Computed values

[r2SCAN+rVV10 with HSE06 band edges] MgCu2-type ZrW₂(110)/orthorhombic NdRhO₃(100) Schottky contact (remark: this method failed a lab check: a barrier's change between two metals on one substrate; 4f levels left out): Schottky barrier Φ_n = 1.07 eV, Schottky barrier Φ_p = 1.19 eV